Calculated properties

α-cristobalite SiO2(101) with 2.4 OSiMe3 and 2.4 OH per nm², F atom (in C4F6; bonded to C; F-C 1.31 Å; one of 3 alike) of reacted hexafluorobutadiene (turned into C5H3F6 (with CH3 from the slab, on Si)), coverage 0.61 per nm² | r2SCAN ΔSCF on r2SCAN+rVV10 geometries (remark: its lab check passed, but had no case like this; one of several forms of this termination; other products may be lower) | F 1s core-electron binding energy (CEBE) from the adsorbate-free substrate's vacuum level on a scale anchored to one measured line: 693.10 eV
Bi3Sr4 [#220], crystal structure from r2SCAN | HSE06 + Boltzmann transport with a constant mean free path (remark: the same calculation in r2SCAN missed its lab check; without dispersion, so weakly bound layers or chains may lie too far apart) | ordinary low-field Hall coefficient RH at 295 K (negative for electrons): 16.4 ×10⁻¹⁰ m³/C
bare (110) face of NiAl, O atom (bonded to C, and to Al of the surface; one of 2 alike) of intact adsorbed Mo(CO)6, 1.08 nm⁻² coverage | r2SCAN ΔSCF on r2SCAN+rVV10 geometries (remark: its lab check passed, but had no case like this; at best metastable, as a reacted form is lower) | O 1s BE (vs. EF, one-point calibration to experiment): 531.67 eV
iridium thermal ALD on the Ir(211) surface by alternating Ir(CH2CHCH2)3 and HCOOH pulses, doses: 10 Pa for 2 s then 100 Pa for 10 s, with 5 s purges | a mean-field microkinetic model on optB88-vdW//rev-vdW-DF2 (worse than guessing on published processes) (remark: this model missed its lab check; every site acts as a step edge in the model; the precursor already loosens a ligand as it lands; the model has no sink for the precursor's carbon, so any that stays limits growth; unlimited, CVD-like growth from an endless supply of gas, with solid C favoured) | net GPC (Ir, 300 °C): 43 atoms/nm² | net GPC (Ir, 400 °C): 46 atoms/nm²
amorphous In-Ga-Zn-O (In:Ga:Zn = 3:1:2), In atom (neighbours O at 2.07, 2.12, 2.15, 2.23 and 2.28 Å; nearest metal In at 3.28 Å; 3.01 Å from the defect) at an O vacancy (charge +2; the missing O was bonded to 3 In and 1 Zn; nearest metals Zn at 1.9 Å, In at 1.9 Å, In at 2.6 Å, In at 2.9 Å and In at 3.0 Å) | DFT-r2SCAN (remark: not checked against measurements; a learned potential made the glass; without the cell's charged background, about 0.2 eV higher per unit of positive charge; with the core hole its sign may differ) | initial-state In 1s core-level binding energy shift relative to the In average in the defect-free film: 0.52 eV | In 1s binding energy shift in the initial-state approximation, relative to the same atom without the defect: 0.56 eV
bare Ru(0001), tetrakis(tert-butoxo)hafnium adsorbed on a full inhibitor layer of butanethiol (bound by BuSH → C4H9S* + ½ H2; 5.7 per nm²), 1.57 nm² cell | r2SCAN+rVV10 (remark: not checked against measurements) | ΔE_ads for the molecularly adsorbed state (negative = stable): -0.78 eV
amorphous InGaZnO4 of low density (5.53 g/cm³), Zn atom (neighbours O at 1.94, 1.99, 2.02 and 2.05 Å; nearest metal Ga at 3.07 Å; 3.26 Å from the defect) at an O vacancy (charge +1; the missing O was bonded to 2 In and 1 Ga; nearest metals In at 2.0 Å, Ga at 2.0 Å, In at 2.7 Å, Ga at 2.9 Å and Zn at 3.3 Å) | DFT-r2SCAN (remark: a learned potential made the glass; this form is never the stable one in HSE06) | site-projected s spin magnetisation (PAW sphere): -0.002 electrons | p-orbital spin population in the atom's PAW sphere: -0.001 electrons | d contribution to the atomic spin moment inside the PAW sphere: 0.002 electrons
ZnO:Sb (P63mc, [Sb] = 1.2×10²¹ cm⁻³, 2.78% of Zn sites), non-SOC calculation, ordered array of charge-neutral dopants, undoped r2SCAN cell parameters, dopant point group 3m | DFT-r2SCAN (remark: the same calculation in HSE06 missed its lab check; another form is close in energy, and other methods may prefer it) | calculated ΔEg (undoped host, same electron density, jellium background): -0.025 eV | optical band gap widening (undoped host, same electron concentration, jellium background): 1.335 eV | electron optical mass in the jellium-doped pure host at equal carrier density: 0.469 mₑ | unscreened plasma frequency of the undoped host with the same number of electrons in a jellium background: 1.86 eV
one molybdenum atom incorporated on the rhodium sublattice of RhAl at 4.3 Å below the Al/Rh-terminated (110) face | RPBE on rescaled rev-vdW-DF2 geometries (remark: the same calculation in rev-vdW-DF2 missed its lab check on pure metals) | substitution energy E_sub (Mo on the Rh site, elemental solid reference states): 2.58 eV
interstitial Cu in amorphous La2Hf2O7, EF at midgap | HSE06 on r2SCAN geometries (remark: not checked against measurements; a learned potential made the glass) | lowest-energy charge state: 1 e
NO adlayer on the Mo/Si-terminated (110) surface of tetragonal MoSi2, slab cell with a surface area of 1.25 nm² | rev-vdW-DF2 (remark: not checked against measurements; the surface itself rearranges) | mean adsorption energy per adsorbate at 12.0 per nm² (negative values mean binding): -1.73 eV
lone Mo adatom on the Pb-alloyed Cu(100) surface, with Pb in 25% of top-layer sites | r2SCAN+rVV10 (remark: this method missed its lab check on metal adatoms; functionals disagree on its spin; the added element's arrangement is assumed; one such structure, met by chance) | adsorption energy from the free atom, once it has entered or rearranged the surface: -3.823 eV
amorphous In-Ga-Zn oxide (In:Ga:Zn = 2:1:2), H atom (of a hydroxyl; nearest O at 0.990 and 1.74 Å; its O has Zn at 2.03 Å (which has 5 O), In at 2.10 Å (5 O), Zn at 2.32 Å (6 O)) at an O vacancy holding two H (charge +2; as one H on metal and a hydroxyl; the missing O was bonded to 3 In and 1 Ga; nearest metals Ga at 1.8 Å, In at 2.3 Å, In at 2.5 Å, In at 2.5 Å and Ga at 3.6 Å) | DFT-r2SCAN (remark: such values missed their lab check, which had only other elements; a learned potential made the glass) | C_Q(²H): 0.215 MHz | EFG asymmetry parameter η: 0.05
N vacancy in the near-interface region of a SiO2/Si3N4 heterostructure, 4.6 Å from interface 1 in a-Si3N4, coordinated by 3 Si | DFT-HSE06 (remark: one site in one model) | total spin moment in charge state 0: 1 μB | minimum Si–Si distance across the vacancy (q = 0): 2.16 Å | Hirshfeld spin on the main spin-bearing atom, Si, q = 0: 0.50 μB
SiH2Cl2 + (CH3)2NNH2 → SiHCl2NHN(CH3)2 + H2 (gas-phase protonolysis) | transition-state theory with Eckart tunneling on ωB97M-V//ωB97X-D3(BJ) (remark: this method missed its lab check on rates) | log10(k∞/cm³ molecule⁻¹ s⁻¹) at 100 °C: -34.1 | log10(k∞/cm³ molecule⁻¹ s⁻¹) at 200 °C: -30.3 | log10(k∞/cm³ molecule⁻¹ s⁻¹) at 300 °C: -27.8 | log10(k∞/cm³ molecule⁻¹ s⁻¹) at 400 °C: -25.9
hexagonal gallium nitride, vacancy-oxygen pair (V_Ga–O_N), Cs geometry, charge q = -2 | RPBE at r2SCAN's lattice | mean separation of the defect's oxygen atom from 3 neighbouring gallium atoms: 1.912 Å
Si(100)-(2×1), with one H on each dimer atom, etch step (*Si)2(*SiH)SiF + HF(g) + H2O(g) → (*Si)(*SiH)SiF2 + *SiH + H2O(g) (HF breaking the Si-Si back bond, with H2O as the proton's relay; biaxially strained by -2%), 1.14 nm² cell | HSE06-D3(BJ)//r2SCAN+rVV10 (remark: not checked against measurements) | ΔE_ads of the co-adsorbed reactant pair (negative if favorable): -0.79 eV | ΣE(isolated products) − ΣE(isolated reactants): -0.56 eV | E(adsorbed products) − E(separated reactants): -0.84 eV | desorption energy E_des of the volatile product: 0.27 eV
Bi-substituted 3C-SiC (F-43m) at a doping level of 3.0×10²¹ atoms/cm³ (6.25% of C lattice positions), non-SOC calculation, ordered array of neutral impurities, host at its undoped r2SCAN lattice constants | TASK on r2SCAN geometries (remark: the same calculation in HSE06 missed its lab check) | calculated ΔEg (undoped host, same electron density, jellium background): -0.087 eV | electron optical mass in the jellium-doped pure host at equal carrier density: 0.382 mₑ | unscreened plasma frequency of the undoped host with the same number of electrons in a jellium background: 3.30 eV
interstitial O in amorphous In-Zn oxide (In:Zn = 1:1), at a site where it rests at charge 0 as a peroxide ion, with O bonded to Zn at 1.94 Å, In at 2.22 Å, Zn at 2.38 Å, and O bonded to Zn at 1.95 Å, In at 2.28 Å, Zn at 2.47 Å, Fermi level at the conduction band minimum, against ½O2 | DFT-HSE06 (remark: a learned potential made the glass; not checked against measurements, and a related check on crystals missed; one site in one model) | formation energy of the defect in the 0 charge state: 1.03 eV | formation energy of the defect in the -2 charge state: 0.02 eV
dissociative electron ionisation of an isolated NHCl molecule into NH⁺, atomic chlorine and 2 outgoing electrons | CCSD(T)//ωB97X-D3(BJ) (remark: not checked against measurements; a ground state's spin is unsure; spin-contaminated) | 0 K thermochemical threshold energy: 16.06 eV
AlIr [#221], anti-site disordering, S_LRO = 0.91, versus 1 for the ordered crystal and 0 for random site occupancy | LDA on PBEsol geometries (remark: a cell changed shape, which a film might not allow) | density of states at the Fermi level: 0.27 states/(eV atom) | E − E_perfect per atom: 0.116 eV atom⁻¹
m-HfO2 (100) slab in vacuum (P21/c, 5 cation layers), pristine surface | r2SCAN+rVV10 (remark: the same calculation in HSE06 missed its lab check; the k-mesh can miss a band edge) | bulk-referenced ionization potential on the side with the higher vacuum level: 7.94 eV | IP (bulk VBM, lower-vacuum-level side): 7.69 eV
Hf0.5Zr0.5O2, polar orthorhombic Pca21 structure, O sublattice 3.12% vacant with no charge compensation, zero external stress, one Hf16Zr16O62 SQS supercell, one domain, index 1 for the long axis and 3 for the polar axis, pointing along P relative to fluorite | DFT-PBEsol (remark: not checked against measurements) | elastic constant C44: 86 GPa | elastic constant C55: 89 GPa | elastic constant C66: 128 GPa
amorphous In-Ga-Zn oxide (In:Ga:Zn = 4:2:3), Ga atom (bonded to 4 O at 1.83 to 1.88 Å), defect-free, quenched sample 3 | HSE06 on r2SCAN geometries (remark: such values missed their lab check; a learned potential made the glass) | C_Q(⁷¹Ga): -12.6 MHz
wurtzite Al0.75Sc0.25N with Gd on 16.7% of the cation sites, stress-free, one quasi-random Al28Sc12Gd8N48 cell, uniform polarization reversal through the layered hexagonal structure | DFT-r2SCAN | Ps = ΔP/2 along the c axis: 103.0 μC/cm²
the gas-phase dissociation GaMe(OAc)⁺ → GaMe⁺ + OAc | ωB97M-V//ωB97X-D3(BJ) (remark: not checked against measurements) | dissociation energy D_0: 4.60 eV
the reaction CH2CH* → CH2* + CH* on Si-terminated IrSi(011) (axes b < a < c) | r2SCAN+rVV10//rev-vdW-DF2 (remark: not checked against measurements) | ΔE of reaction with adsorbates at infinite separation: 0.84 eV
reactant complex of the gas-phase reaction Ru(tmm)(CO)2 + Si(OH)(CH3)(OSiH3)2 → RuH(OSi(CH3)(OSiH3)2)(tmm)(CO)2, singlet; second reactant: a molecular model of a silanol beside a methyl; surface modeled: a low-k organosilicate; tmm: trimethylenemethane | ωB97M-V//ωB97X-D3(BJ) (remark: not checked against measurements) | 298 K enthalpy referenced to the isolated reactants: -129.4 kJ/mol
one Br atom on free-standing monolayer h-BN with a single B vacancy, at the transition state for passing through | HSE06-D3(BJ) on r2SCAN+rVV10 geometries | calculated zone-center energy gap in a periodic sheet of 71 atoms: 2.58 eV
the gas-phase dissociation CrO2F⁺ → CrO2⁺ + F | ωB97M-V//ωB97X-D3(BJ) (remark: not checked against measurements; the double hybrid and the other functionals disagree; unsure, as CCSD(T) disagrees) | dissociation energy D_0: 3.45 eV
the aqueous equilibrium [VO2F(OH)]⁻ + HF ⇌ [VO2F2]⁻ + H2O | ωB97M-V/C-PCM//B3LYP-D4 with no outer waters (remark: not checked against measurements, and ωB97M-V/SMD's mean absolute error on binding constants is 8.1 log units) | log_10 K (25 °C): 6.7
N on O's site in amorphous Ga-Zn oxide (Ga:Zn = 1:1), at an O site originally bonded to Ga at 1.83 Å, Ga at 1.88 Å, Zn at 1.99 Å, Fermi level at the conduction band minimum, against ½N2 and ½O2 | DD-PBE0 (remark: a learned potential made the glass; not checked against measurements, and a related check on crystals missed; one site in one model) | formation energy of the defect in the +1 charge state: 6.36 eV | formation energy of the defect in the -1 charge state: 2.69 eV